CaAu2SiSe2Te2 (space group C2) / TASK / theoretical smallest direct gap: 0.588 eV
La4Si3GeO14 (space group Pm), with the lattice vectors of Y4Si3GeO14 / DFT-r2SCAN / static permittivity: 12.6
γ-TiCu (space group P4/nmm), +3% shear strain between [100] and [001] / HISS / density of states within about 0.2 eV of the Fermi level: 0.399 states/eV per atom / mean Fermi velocity: 4.993 10⁵ m/s / energy relative to the unstrained cell: 2.985 meV/atom / shear stress: 2.465 GPa
ordered Ba0.8Sr0.2Te (space group R-3m), uniaxial strain ∥ [0001]: +3.6% / DFT-HSE06 (remark: without LO-TO splitting) / top optical phonon: 145 cm⁻¹